Calculated properties

A-type La$_2$O$_3$, Cr incorporated on the La sublattice, charge -2, spin 5/2, about C1 symmetry, nucleus: La with 8 O at 2.35 to 2.92 Å, 5.52 Å from the atom with the most spin | hybrid DFT (HSE06) (remark: this charge is never the stable one; the ground state is unsure) | net spin within the atom's Voronoi cell: 0.004 electrons | atomic d spin population ρ$_d$ (PAW sphere): 0.002 electrons | atomic f spin population ρ$_f$ (PAW sphere): 0.001 electrons
diamond cubic Si (Fd-3m), Al on Si's site next to Te on Si's site, charge 0, spin 1/2, about C3v symmetry, nucleus: Si with 3 Si at 2.34 Å and 1 Te at 2.62 Å, with the most spin, mean of 3 alike | hybrid DFT (HSE06) (remark: the cell is far too small for this state) | net spin within the atom's Voronoi cell: 0.084 electrons | atomic s spin population ρ$_s$ (PAW sphere): 0.002 electrons | PAW-sphere p spin population of the atom: 0.026 electrons | atomic d spin population ρ$_d$ (PAW sphere): 0.001 electrons
monoclinic ZrO2 (P21/c), Mg on Zr's site next to Y on Zr's site, charge 0, spin 1/2, about C1 symmetry, nucleus: Y with 7 O at 2.17 to 2.40 Å, part of the defect, 3.23 Å from the atom with the most spin | DD-PBE0 on HSE06 geometries | net spin within the atom's Voronoi cell: 0.004 electrons
orthorhombic HfO$_2$ (Pca2$_1$, No. 29), defect pair of Sc incorporated on the Hf sublattice and H at an interstitial site, charge -1, spin 1/2, about C1 symmetry, nucleus: Sc with 7 O at 2.11 to 2.31 Å and 1 H at 2.39 Å, part of the defect, 2.39 Å from the atom with the most spin | PBEsol on HSE06 geometries (remark: this charge is never the stable one; the electron may be partly the host's own) | net spin within the atom's Voronoi cell: 0.006 electrons
beta-Si3N4 (P63/m), Ir on Si's site, charge -2, spin 1/2, about C1 symmetry, nucleus: Si with 4 N at 1.63 to 1.75 Å, 3.16 Å from the atom with the most spin | hybrid DFT (HSE06) (remark: the ground state is unsure) | net spin within the atom's Voronoi cell: 0.006 electrons | atomic s spin population ρ$_s$ (PAW sphere): 0.001 electrons | PAW-sphere p spin population of the atom: 0.002 electrons | atomic d spin population ρ$_d$ (PAW sphere): 0.002 electrons
HfSiO4 (I41/amd), F on O's site next to La on Hf's site, charge -1, spin 1/2, about Cs symmetry, nucleus: La with 7 O at 2.31 to 2.46 Å and 1 F at 2.42 Å, part of the defect, 4.18 Å from the atom with the most spin | PBEsol on HSE06 geometries (remark: this charge is never the stable one) | net spin within the atom's Voronoi cell: 0.000 electrons
zinc-blende SiGe (F$\bar{4}$3m, No. 216), defect pair of Sn incorporated on the Ge sublattice and a vacancy on the Si sublattice, an ordered alloy, charge +1, spin 1/2, about Cs symmetry, nucleus: Sn with 3 Si at 2.68 to 2.71 Å, part of the defect, 3.21 Å from the atom with the most spin | hybrid DFT (HSE06) (remark: sensitive to the k-mesh) | net spin within the atom's Voronoi cell: -0.009 electrons | atomic s spin population ρ$_s$ (PAW sphere): -0.005 electrons | PAW-sphere p spin population of the atom: -0.023 electrons | atomic d spin population ρ$_d$ (PAW sphere): 0.015 electrons
zinc-blende GaP (F$\bar{4}$3m, No. 216), Au incorporated on the Ga sublattice, charge +1, spin 3/2, about Td symmetry, nucleus: P with 3 Ga at 2.36 to 2.37 Å and 1 Au at 2.42 Å, 2.42 Å from the atom with the most spin, mean of 4 alike | PBEsol on HSE06 geometries (remark: the ground state is unsure; a mean over unlike nuclei or directions; not a gapped ground state in this method) | net spin within the atom's Voronoi cell: 0.266 electrons
4H-SiC, defect pair of O incorporated on the C sublattice and S incorporated on the C sublattice, 4H polytype, charge +1, spin 1/2, on the hexagonal site of C and the hexagonal site of C, about C1 symmetry, nucleus: Si with 3 C at 1.83 to 1.85 Å and 1 S at 2.17 Å, 4.55 Å from the atom with the most spin | DD-PBE0 on HSE06 geometries (remark: probably depends on the cell's size; sensitive to the k-mesh) | net spin within the atom's Voronoi cell: 0.011 electrons
tetragonal ZrSiO$_4$ (I4$_1$/amd, No. 141), defect pair of P incorporated on the Si sublattice and P incorporated on the Si sublattice, charge +1, spin 1/2, about Cs symmetry, nucleus: Si with 4 O at 1.61 to 1.63 Å, 3.65 Å from the atom with the most spin, mean of 2 alike | PBEsol on HSE06 geometries (remark: this charge is never the stable one) | net spin within the atom's Voronoi cell: 0.005 electrons
zinc-blende GaAs (F$\bar{4}$3m, No. 216), defect pair of Zn incorporated on the Ga sublattice and a vacancy on the As sublattice, charge +1, spin 1/2, about Cs symmetry, nucleus: Ga with 3 As at 2.45 to 2.46 Å, with the most spin | PBEsol on HSE06 geometries (remark: this charge is never the stable one) | net spin within the atom's Voronoi cell: 0.326 electrons
HfZrO4 (Pc), W on Hf's site next to a vacancy of Zr, polar orthorhombic phase, Hf and Zr in alternate (001) planes, charge -1, spin 1/2, about C1 symmetry, nucleus: Hf with 7 O at 2.01 to 2.29 Å, 2.12 Å from the atom with the most spin | PBEsol on HSE06 geometries (remark: this charge is never the stable one) | net spin within the atom's Voronoi cell: -0.007 electrons
diamond-cubic Ge (Fd-3m), Cu on Ge's site, at the measured lattice, charge -1, spin 1, about C3v symmetry, nucleus: Ge with 4 Ge at 2.45 Å, 6.2 Å from the atom with the most spin, mean of 3 alike | DD-PBE0 on HSE06 geometries (remark: the ground state is unsure; probably depends on the cell's size; sensitive to the k-mesh) | net spin within the atom's Voronoi cell: 0.019 electrons
wurtzite GaN, Ir incorporated on the Ga sublattice, charge -1, spin 3/2, about C3v symmetry, nucleus: Ga with 4 N at 1.93 to 1.95 Å, 6.38 Å from the atom with the most spin, mean of 6 alike | DD-PBE0 on HSE06 geometries | net spin within the atom's Voronoi cell: 0.001 electrons
bixbyite Y$_2$O$_3$, Sn incorporated on the Y sublattice, charge 0, spin 1/2, on the Y site with 6 O at a mean 2.28 Å, about S6 symmetry, nucleus: Y with 6 O at 2.28 to 2.29 Å, 5.3 Å from the atom with the most spin, mean of 6 alike | hybrid DFT (HSE06) (remark: this charge is never the stable one) | net spin within the atom's Voronoi cell: 0.001 electrons
w-AlN, defect pair of Si incorporated on the Al sublattice and a vacancy on the N sublattice, charge +1, spin 1/2, about Cs symmetry, nucleus: Si with 3 N at 1.79 to 1.80 Å, part of the defect and with the most spin | hybrid DFT (HSE06) | net spin within the atom's Voronoi cell: 0.344 electrons | atomic s spin population ρ$_s$ (PAW sphere): 0.074 electrons | PAW-sphere p spin population of the atom: 0.114 electrons | atomic d spin population ρ$_d$ (PAW sphere): 0.004 electrons
α-quartz SiO$_2$, Cd incorporated on the Si sublattice, charge -1, spin 1/2, about C1 symmetry, nucleus: Si with 4 O at 1.60 to 1.62 Å, 3.51 Å from the atom with the most spin | hybrid DFT (HSE06) | net spin within the atom's Voronoi cell: 0.000 electrons
InGaZnO4 (P2/m), Re on Ga's site, Ga and Zn ordered in rows, charge +1, spin 3/2, about C1 symmetry, nucleus: Re with 5 O at 1.92 to 2.09 Å, part of the defect and with the most spin | r2SCAN on HSE06 geometries | net spin within the atom's Voronoi cell: 2.127 electrons
sapphire (Al$_2$O$_3$), defect pair of Cl incorporated on the O sublattice and Zr incorporated on the Al sublattice, charge +1, spin 1/2, about C1 symmetry, nucleus: Zr with 5 O at 2.01 to 2.27 Å and 1 Cl at 2.39 Å, part of the defect and with the most spin | r2SCAN on HSE06 geometries | net spin within the atom's Voronoi cell: 0.673 electrons
rutile SnO2 (P42/mnm), Bi on Sn's site, charge 0, spin 1/2, about D2h symmetry, nucleus: Sn with 6 O at 2.04 to 2.07 Å, 3.76 Å from the atom with the most spin, mean of 4 alike | PBEsol on HSE06 geometries | net spin within the atom's Voronoi cell: 0.004 electrons